F on O's site in a stack of monoclinic HfO2(010) between TiN(001) electrodes, 9.9 Å from the electrode's outer plane at interface 1, in the monoclinic HfO2, at a site bonded to 3 Hf, 9.4×10¹³ per cm²
functional: HSE06 hybrid DFT
remark: one site in one model
defect charge state with EF aligned to the electrode Fermi level: 1 e
change in the electrode's Bader electron count caused by the defect: 0.46
closest-neighbor bond length of the F atom, to Hf: 2.15 Å
Bader charge of the F atom: -0.81 e

interstitial H in a stack of orthorhombic Hf0.5Zr0.5O2 between W(001) electrodes, 8.1 Å from the electrode's outer plane at interface 1, in the orthorhombic Hf0.5Zr0.5O2, 7.5×10¹³ per cm²
functional: HSE06 hybrid DFT
remark: one site in one model
defect charge state with EF aligned to the electrode Fermi level: -1 e
change in the electrode's Bader electron count caused by the defect: -0.23
closest-neighbor bond length of the H atom, to Zr: 2.01 Å
Bader charge of the H atom: -0.54 e

interstitial H in a stack of amorphous HfO2 and amorphous SiO2 between TiN(001) electrodes with 1.7 more O per nm², 10.4 Å from the electrode's outer plane at interface 2 (with the amorphous SiO2) and 0.5 Å from the boundary between the oxides, in the amorphous SiO2, 8.6×10¹³ per cm²
functional: HSE06 hybrid DFT
remark: one site in one model; the charge is unsure
defect charge state with EF aligned to the electrode Fermi level: -1 e

oxygen vacancy in TiN(001)/a-Al₂O₃/TiN(001) stack with 5.2 extra O atoms per nm², in the a-Al₂O₃ dielectric, 9.3 Å from the terminating plane of the electrode at interface 2, first shell of 4 Al, density per area 8.6×10¹³ cm⁻²
functional: r2SCAN meta-GGA
remark: one site in one model
defect charge state with EF aligned to the electrode Fermi level: 2 e
change in the electrode's Bader electron count caused by the defect: 0.70
shortest distance across the vacancy, Al-Al: 3.20 Å

V_O in an Ru(0001)/a-SiO₂/Ru(0001) stack with 1.1 extra O atoms per nm², in the a-SiO₂ dielectric, 10.3 Å from the terminating plane of the electrode at interface 2, first shell of 2 Si, density per area 10.5×10¹³ cm⁻²
functional: HSE06 hybrid DFT
remark: one site in one model; run without spin
defect charge state with EF aligned to the electrode Fermi level: 0.00 e
change in the electrode's Bader electron count caused by the defect: 0.00
shortest distance across the vacancy, Si-Si: 2.40 Å

Al substituting for Zr in a TiN(001)/monoclinic ZrO₂(010)/TiN(001) stack carrying 5.5 extra O atoms per nm², interface 1, m-ZrO₂ side, 8.4 Å from the electrode's surface plane, site bonded to 7 O, 9.2×10¹³ /cm²
functional: HSE06 hybrid DFT
remark: one site in one model
defect charge state with EF aligned to the electrode Fermi level: -1 e
change in the electrode's Bader electron count caused by the defect: -0.39
closest-neighbor bond length of the Al atom, to O: 1.88 Å
Bader charge of the Al atom: 2.59 e

oxygen vacancy in TaN(001)/a-HfO₂/TaN(001) stack with 4.8 extra O atoms per nm², in the a-HfO₂ dielectric, 7.9 Å from the terminating plane of the electrode at interface 1, first shell of 4 Hf, density per area 8.0×10¹³ cm⁻²
functional: LAK
remark: one site in one model; only metastable here
defect charge state with EF aligned to the electrode Fermi level: 0.00 e
change in the electrode's Bader electron count caused by the defect: -0.01

V_O in an Mo(110)/a-SiO₂/Mo(110) stack with 1.8 extra O atoms per nm², in the a-SiO₂ dielectric, 5.6 Å from the terminating plane of the electrode at interface 1, first shell of 2 Si, density per area 8.9×10¹³ cm⁻²
functional: LAK
remark: one site in one model
defect charge state with EF aligned to the electrode Fermi level: 0.00 e
change in the electrode's Bader electron count caused by the defect: -0.10

O vacancy in a sandwich of amorphous HfO₂ between Ti₃AlC(001) electrodes, in the a-HfO₂ dielectric, 7.0 Å from the terminating plane of the electrode at interface 1, first shell of 4 Hf, density per area 7.2×10¹³ cm⁻²
functional: HSE06 hybrid DFT
remark: one site in one model; includes a false magnetism of the electrode
defect charge state with EF aligned to the electrode Fermi level: 0.00 e
change in the electrode's Bader electron count caused by the defect: -0.03
shortest distance across the vacancy, Hf-Hf: 3.27 Å

interstitial O in a stack of orthorhombic Hf0.5Zr0.5O2 between TiN(111) electrodes, 6.7 Å from the electrode's outer plane at interface 1, in the orthorhombic Hf0.5Zr0.5O2, 6.3×10¹³ per cm²
functional: HSE06 hybrid DFT
remark: one site in one model; the defect moves or rebonds away from this site; run without spin
defect charge state with EF aligned to the electrode Fermi level: 0.00 e
change in the electrode's Bader electron count caused by the defect: -0.02
closest-neighbor bond length of the O atom, to Zr: 2.04 Å
Bader charge of the O atom: -1.37 e

O vacancy in an O-enriched stack of monoclinic HfO₂(010) between Mo(110) electrodes, 5.6 extra O per nm², interface 2, m-HfO₂ side, 7.3 Å from the electrode's surface plane, site bonded to 3 Hf, 9.4×10¹³ /cm²
functional: HSE06 hybrid DFT
remark: one site in one model; another charge is nearly as low
defect charge state with EF aligned to the electrode Fermi level: 0.00 e
change in the electrode's Bader electron count caused by the defect: 0.00
shortest distance across the vacancy, Hf-Hf: 3.30 Å

oxygen vacancy in TaN(001)/a-Al₂O₃/TaN(001) stack with 4.8 extra O atoms per nm², in the a-Al₂O₃ dielectric, 7.8 Å from the terminating plane of the electrode at interface 1, first shell of 3 Al, density per area 8.0×10¹³ cm⁻²
functional: HSE06 hybrid DFT
remark: one site in one model
defect charge state with EF aligned to the electrode Fermi level: 2 e
change in the electrode's Bader electron count caused by the defect: 0.87
shortest distance across the vacancy, Al-Al: 3.35 Å

O vacancy in an O-enriched stack of monoclinic HfO₂(010) between W(110) electrodes, 5.6 extra O per nm², interface 1, m-HfO₂ side, 9.0 Å from the electrode's surface plane, site bonded to 3 Hf, 9.4×10¹³ /cm²
functional: LAK
remark: one site in one model; another charge is nearly as low
defect charge state with EF aligned to the electrode Fermi level: 0.00 e
change in the electrode's Bader electron count caused by the defect: 0.00

La on Hf's site in a stack of amorphous HfO₂ between Ru(0001) electrodes, in the a-HfO₂ dielectric, 9.4 Å from the terminating plane of the electrode at interface 2, first shell of 7 O, density per area 10.5×10¹³ cm⁻²
functional: HSE06 hybrid DFT
remark: one site in one model; run without spin
defect charge state with EF aligned to the electrode Fermi level: -1 e
change in the electrode's Bader electron count caused by the defect: -0.40
closest-neighbor bond length of the La atom, to O: 2.36 Å
Bader charge of the La atom: 2.24 e